Calculated properties

According to r²SCAN, SrNi3Sn2 (space group P63/mmc, No. 194) has a formation energy of -0.31 eV per atom.

According to r²SCAN+rVV10, Tl4ZnBr6 (space group P4/mnc, No. 128) has an electrons per atom (filled shells, Tl 6s) of 1.9, a band centre from the valence band top (filled shells, Tl 6s) of -3.54 eV, an electrons per atom (filled shells, Tl 6p) of 0.9, an electrons per atom (filled shells, Zn 3d) of 10, a band centre from the valence band top (filled shells, Zn 3d) of -6.11 eV and an electrons per atom (filled shells, Br 4p) of 5.4.

According to r²SCAN, V2RuN (space group R3m, No. 160) has a width of hyperbolic range of 0.00 eV and a mean interband ε2 from 800 to 2500 nm of 57.

According to r²SCAN+rVV10, KZnBi (space group P63/mmc, No. 194) has a field gradient Vzz (K) of -0.37 ×10²¹ V/m², a field gradient's asymmetry (K) of 0.00, a quadrupole coupling size (K) of 0.543 MHz, a highest NQR line (K) of 0.272 MHz, a field gradient Vzz (Zn) of 9.58 ×10²¹ V/m² and a field gradient's asymmetry (Zn) of 0.00.

According to r²SCAN+rVV10, BaHf4Se8 (space group R-3m, No. 166) has a volume of 29.1 Å³ per atom.

According to HSE06, K3ZnNi2F9 (space group P-3m1, No. 164) has a theoretical band gap of 6.33 eV.

According to r²SCAN, Ca2RhPdN (space group P4/mmm, No. 123) has an electrons per atom (filled shells, Rh 4d) of 8.0, a band centre from the Fermi level (filled shells, Rh 4d) of -2.73 eV, an electrons per atom (filled shells, Pd 4d) of 9.7, a band centre from the Fermi level (filled shells, Pd 4d) of -2.15 eV, an electrons per atom (filled shells, N 2p) of 4.3 and a band centre from the Fermi level (filled shells, N 2p) of -4.53 eV.

According to r²SCAN with spin–orbit coupling, Sr4Rh2ZrO9 (space group P321, No. 150) has a valence spin splitting of 1 meV and a conduction spin splitting of 3 meV.